AuI2Cl [P2_1/m, no. 11] by r2SCAN+rVV10 → formation energy from the elements -0.14 eV/atom
cadmium sulphate [I4_1/a, no. 88] by r²SCAN → formation energy from the elements -1.49 eV/atom [expt.: CdSO4 (orthorhombic, Pmn21): formation enthalpy -933 kJ/mol (298 K)]
aluminum tantalate [Cmmm, no. 65] by r²SCAN → formation energy from the elements -3.15 eV/atom
TiThGeO6 [Cm, no. 8] by HSE06 → formation energy from the elements -2.95 eV/atom
PdNbSi [Pnma, no. 62] by r²SCAN → formation energy from the elements -0.71 eV/atom
GdN3H6 [P6_322, no. 182] by r2SCAN+rVV10 → formation energy from the elements -0.66 eV/atom
HgAgSI [Pmc2_1, no. 26] by r²SCAN → formation energy from the elements -0.29 eV/atom
BiSr3O3I3 [R-3, no. 148] by r2SCAN+rVV10 → formation energy from the elements -2.01 eV/atom
Cu2MgTiO4 [P2/m], no spin by r²SCAN → formation energy from the elements -2.19 eV/atom
La2Si2Te [P-6m2] by r²SCAN → formation energy from the elements -1.21 eV/atom
PtCuO2 [Pmmm, no. 47] by r²SCAN → formation energy from the elements -0.61 eV/atom
Pb2BaTeO6 [R-3, no. 148] by r2SCANh → formation energy from the elements -1.63 eV/atom